## hexagonal ThPH (No. 194), (10-10) slab
LDA results
VBM depth below vacuum: 4.29 eV

## orthorhombic HgAuCs (No. 62), (001) slab
r2SCAN results
VBM depth below vacuum: 3.69 eV

## cubic potassium hexafluoroniobate (KNbF$_6$) (No. 225), (100) slab
r2SCAN results
VBM depth below vacuum: 9.99 eV

## wurtzite BeTe (P63mc), (11-20) surface
r2SCAN results
VBM depth below vacuum: 5.51 eV

## BaCa2MnPHF4 (R3m), (11-20) surface
r2SCAN results
VBM depth below vacuum: 3.20 eV

## rhombohedral LaLi$_6$As$_3$ (No. 166), (0001) slab
r2SCAN results
VBM depth below vacuum: 3.12 eV

## tetragonal Ga$_2$KSbSe$_2$ (No. 115), (001) slab
r2SCAN+rVV10 results
VBM depth below vacuum: 2.19 eV

## tetragonal SnBeTl$_2$Te$_4$ (No. 121), (110) slab
r2SCAN+rVV10 results
VBM depth below vacuum: 4.57 eV

## rhombohedral InGeTe (No. 166), (0001) slab
r2SCAN+rVV10 results
VBM depth below vacuum: 5.35 eV

## Ge2TcO6 (P-31m), (21-30) surface
r2SCAN results
VBM depth below vacuum: 6.44 eV

## orthorhombic phosphorus pentoxide (P$_2$O$_5$) (No. 62), (100) slab
r2SCAN+rVV10 results
VBM depth below vacuum: 9.91 eV

## ThVO4 (I41/amd), (100) surface
r2SCAN results
VBM depth below vacuum: 4.22 eV

## rhombohedral Al$_3$BiTe$_3$ (No. 166), (0001) slab
r2SCAN+rVV10 results
VBM depth below vacuum: 5.27 eV

## rhombohedral TiCsTe$_2$ (No. 166), (11-23) slab
r2SCAN results
VBM depth below vacuum: 2.56 eV

## triclinic Tc$_2$MoLa$_4$LiO$_{12}$ (No. 2), (112) slab
r2SCAN results
VBM depth below vacuum: 3.69 eV

## β-Al2TiO5 (Cmcm), (011) surface
r2SCAN results
VBM depth below vacuum: 7.19 eV